DFT results

Compound	Case	Functional	Remark	C_Q(⁶⁷Zn) [MHz]
amorphous InGaZnO4 (cooled at 3 K/ps)	Zn atom (bonded to 4 O; 3.00 Å from the defect) at an O vacancy holding one H (charge -1; as H on metal; the missing O was bonded to 2 Ga and 1 Zn; nearest metals Ga at 1.6 Å, Zn at 1.7 Å, Ga at 2.1 Å, Ga at 3.1 Å and Zn at 3.5 Å)	LAK on r2SCAN geometries	such values missed their lab check; a learned potential made the glass; it may ionize in a larger cell; metals trap two of the electrons, and in HSE06 such forms are almost never as stable as charge +1	-8.5